First-principles data

r²SCAN run on Ni2Al3 (space group P-3m1), vacancy-mediated Nb diffusion, on Al's site, paired with a vacancy of Al (remark: a structure wasn't relaxed in its final electronic state) finished: Bader charge of Nb (in the lowest state) = 1.13 e, magnetic moment of Nb (in the lowest state) = 0 μB, relaxation volume (in the lowest state) = -0.2 Å³, shortest Nb-Ni distance (in the lowest state) = 2.41 Å, shortest Nb-Al distance (in the lowest state) = 2.85 Å
r²SCAN run on RuAl (space group Pm-3m), vacancy-mediated Nb diffusion, starting from Nb on Ru's site and a vacancy of Ru, whose lowest pair has Nb moved to Al's site finished: Bader charge of Nb (at the transition state) = 1.08 e, magnetic moment of Nb (at the transition state) = 0 μB, relaxation volume (at the transition state) = 11.3 Å³, shortest Nb-Ru distance (at the transition state) = 2.39 Å, shortest Nb-Al distance (at the transition state) = 2.81 Å
r²SCAN run on MoSi2 (space group I4/mmm), vacancy-mediated Nb diffusion, on Mo's site, paired with a vacancy of Mo (remark: a structure wasn't relaxed in its final electronic state) finished: Bader charge of Nb (at the transition state) = 0.77 e, magnetic moment of Nb (at the transition state) = 0 μB, relaxation volume (at the transition state) = 10.8 Å³, shortest Nb-Si distance (at the transition state) = 2.52 Å, shortest Nb-Mo distance (at the transition state) = 3.21 Å
r²SCAN run on interstitial Nb in amorphous Ti47N33O20, relaxed from the largest voids, mean over sites (remark: a learned potential made the glass) finished: Bader charge of Nb (at the easiest hop's saddle) = 1.40 e, Bader volume of Nb (at the easiest hop's saddle) = 14.3 Å³, magnetic moment of Nb (at the easiest hop's saddle) = 0.1 μB, distance from Nb to its nearest atom (at the easiest hop's saddle) = 2.03 Å